Computed values

| Crystal | Space group | System | Theory | Result |
|---|---|---|---|---|
| FeCo2Pt | P2/m, no. 10 | +1.12% shear strain between [010] and [100] | revTPSS | density of states within about 0.2 eV of the Fermi level 0.838 states/eV per atom; mean Fermi velocity 3.145 10⁵ m/s; spin polarisation near the Fermi level -61.70 %; largest spin moment on one atom 2.742 μB |
| MnFe2CoB2 | Cm, no. 8 | +1.6% biaxial strain in the (001) plane, other dimensions held | r²SCAN | density of states within about 0.2 eV of the Fermi level 0.475 states/eV per atom; spin polarisation near the Fermi level -53.61 %; largest spin moment on one atom 2.873 μB |
| NbSnS3Se | P3m1, no. 156 | - | PBE+D3(BJ) | density of states within about 0.2 eV of the Fermi level 0.521 states/eV per atom |
| Ru | Im-3m | - | PBEsol | density of states within about 0.2 eV of the Fermi level 1.780 states/eV per atom |